[r²SCAN+rVV10] (0001)-oriented wurtzite Al₀.₆₇Sc₀.₃₃N between short-circuited titanium-terminated TiN(111) electrodes, 8 cation planes thick, ordered alloy with zigzag chains of the rarer cation, rock-salt TiN strained to fit the film, single domain, with 1/3 N added for each outermost cation at its top interface, polarized toward the top interface, at the interface that the polarization points toward (remark: not checked against measurements; the electrode is strained by up to 5.6%): interlayer spacing between the last cation layer of the film and the first electrode layer = 2.95 angstrom, first-layer buckling of the electrode = 0.28 angstrom, net Bader charge on the half of the electrode adjacent to the interface = 3.46 e/nm², avg. Bader charge, outermost film N = -2.12 e, greatest out-of-plane protrusion of the film's N atoms past its interfacial cation layer = 1.78 angstrom
[r²SCAN+rVV10] a shorted capacitor of polar (Pca21) Hf0.5Zr0.5O2 (111) between Ru(0001) electrodes, 6 cation planes thick, ordered alloy, hcp Ru strained to fit the film, abrupt single-domain model, polarization counted from cubic fluorite, with 1/2 O added for each outermost cation at its top interface, polarized toward the top interface, at the interface that the polarization points toward (remark: not checked against measurements): interlayer spacing between the last cation layer of the film and the first electrode layer = 3.05 angstrom, first-layer buckling of the electrode = 0.16 angstrom, net Bader charge on the half of the electrode adjacent to the interface = 2.97 e/nm², avg. Bader charge, outermost film O = -1.22 e, greatest out-of-plane protrusion of the film's O atoms past its interfacial cation layer = 1.52 angstrom
[r²SCAN+rVV10] (001)-oriented polar orthorhombic Hf₀.₅Zr₀.₅O₂ (space group Pca2_1) between short-circuited (110)-oriented molybdenum electrodes, 8 cation planes thick, ordered alloy, bcc Mo strained to fit the film, abrupt single-domain model, polarization counted from cubic fluorite, with 1/6 O added for each outermost cation at its top interface, polarized toward the top interface, at the interface that the polarization points toward (remark: not checked against measurements): interlayer spacing between the last cation layer of the film and the first electrode layer = 2.62 angstrom, first-layer buckling of the electrode = 0.30 angstrom, net Bader charge on the half of the electrode adjacent to the interface = 1.31 e/nm², avg. Bader charge, outermost film O = -1.27 e, greatest out-of-plane protrusion of the film's O atoms past its interfacial cation layer = 1.00 angstrom
[r²SCAN+rVV10] polar tetragonal (P4mm) BaTiO₃(001) slab between the (001) faces of two short-circuited platinum electrodes, 13 cation planes thick, ending in BaO, fcc Pt strained to fit the film, abrupt single-domain model, at the interface that the polarization points toward (remark: not checked against measurements): interlayer spacing between the last cation layer of the film and the first electrode layer = 3.13 angstrom, first-layer buckling of the electrode = 0.03 angstrom, net Bader charge on the half of the electrode adjacent to the interface = -1.81 e/nm², avg. Bader charge, outermost film O = -1.22 e, greatest out-of-plane protrusion of the film's O atoms past its interfacial cation layer = -0.19 angstrom